Within PBEsol, CoNiAl$_{2}$ (space group P4/mmm) is found to have a density of states within about 0.2 eV of the Fermi level of 0.572 states/eV per atom and a mean Fermi velocity of 3.818 10⁵ m/s.
The (010) facet of CN₂Ta₂W (space group Amm2) (d_slab = 9.2 Å) was studied in PBEsol, where its density of states within about 0.2 eV of the Fermi level equals 0.582 states/eV per atom.
A sheet of Sn2S2SeTe (space group Cm) (1 layer) was studied in r²SCAN+D3(BJ), where its density of states within about 0.2 eV of the Fermi level equals 0.214 states/eV per atom.
Within revPBE, the (010) facet of C54 titanium disilicide (slab thickness = 8.3 Å) is found to have a density of states within about 0.2 eV of the Fermi level of 0.535 states/eV per atom.
The (0001) facet of Ni$_{2}$Ga$_{3}$ (space group P-3m1) (slab thickness = 14.8 Å) was studied in rSCAN, where its density of states within about 0.2 eV of the Fermi level equals 0.251 states/eV per atom.
Within r2SCAN, the (110) facet of Hf$_{2}$Pd (space group I4/mmm) (slab thickness = 4.6 Å) is found to have a density of states within about 0.2 eV of the Fermi level of 1.070 states/eV per atom.
Within PBEsol, the (111) facet of simple cubic germanium (space group Pm-3m) (slab thickness = 4.6 Å) (remark: doubtful) is found to have a density of states within about 0.2 eV of the Fermi level of 0.434 states/eV per atom.
Within WC, the (111) facet of face-centered cubic gold (slab thickness = 21.2 Å) is found to have a density of states within about 0.2 eV of the Fermi level of 0.303 states/eV per atom.
The (111) facet of awaruite (FeNi$_{3}$) (slab thickness = 8.1 Å) was studied in PBEsol, where its density of states within about 0.2 eV of the Fermi level equals 0.850 states/eV per atom and its largest spin moment on one atom equals 2.900 μB.
A sheet of W2Mo2STe7 (space group Pm) (1 layer) was studied in PBE+rVV10L, where its density of states within about 0.2 eV of the Fermi level equals 0.303 states/eV per atom.
Within LDA, the (110) facet of HfNbC$_{2}$ (space group P4/mmm) (slab thickness = 4.6 Å) is found to have a density of states within about 0.2 eV of the Fermi level of 0.334 states/eV per atom.
A film with its surfaces parallel to the (111) planes of nickel disilicide (about 9 Å thick, with tungsten in place of the outermost silicon) was studied in LDA, where its density of states within about 0.2 eV of the Fermi level equals 1.008 states/eV per atom and its largest spin moment on one atom equals 0.000 μB.
Within LDA, a free-standing 2D crystal of SnMoS$_{2}$Se$_{2}$ (space group Cm) (1-layer-thick film) (remark: doubtful: the k-mesh, or the interpolation on it, may be too coarse) is found to have a density of states within about 0.2 eV of the Fermi level of 0.325 states/eV per atom.
The (010) facet of Y$_{2}$GaSn$_{2}$As (space group Amm2) (slab thickness = 8.8 Å) was studied in PBEsol, where its density of states within about 0.2 eV of the Fermi level equals 0.451 states/eV per atom.
A (10-10) film of SnCu (about 11 Å thick) was studied in LDA (remark: doubtful), where its density of states within about 0.2 eV of the Fermi level equals 0.469 states/eV per atom.
The (11-20) facet of AlIr (space group R-3m) (slab thickness = 5.6 Å) was studied in PBE (remark: doubtful), where its density of states within about 0.2 eV of the Fermi level equals 0.896 states/eV per atom.
Within WC, the (110) surface of TiHfCN (space group P4/mmm) (8.9 Å film) is found to have a density of states within about 0.2 eV of the Fermi level of 0.243 states/eV per atom.
Within r2SCAN, the (110) facet of CsCl-type NiMn (slab thickness = 6.2 Å) is found to have a density of states within about 0.2 eV of the Fermi level of 0.518 states/eV per atom, a spin polarisation near the Fermi level of -36.01 % and a largest spin moment on one atom of 3.986 μB.
Within PBEsol, the (100) facet of FeB-type hafnium monosilicide (space group Pnma) (slab thickness = 3.4 Å) is found to have a density of states within about 0.2 eV of the Fermi level of 0.930 states/eV per atom.
The (001) facet of AgAs$_{2}$ (space group Pnnm) (slab thickness = 4.5 Å) was studied in PBEsol, where its density of states within about 0.2 eV of the Fermi level equals 0.548 states/eV per atom.
Within r2SCAN, the (100) facet of La$_{2}$Ni$_{2}$Ga$_{3}$Al (space group Cmmm) (slab thickness = 6.4 Å) is found to have a density of states within about 0.2 eV of the Fermi level of 0.833 states/eV per atom.
The (110) surface of TiWRu2 (space group P4/mmm) (6.3 Å film) was studied in PBE, where its density of states within about 0.2 eV of the Fermi level equals 0.756 states/eV per atom.
froodite (Bi$_{2}$Pd) was studied in PBE, where its density of states within about 0.2 eV of the Fermi level equals 0.366 states/eV per atom.
Within revPBE+SOC, the (110) facet of TaVC$_{2}$ (space group P4/mmm) (slab thickness = 6.5 Å) is found to have a density of states within about 0.2 eV of the Fermi level of 0.620 states/eV per atom.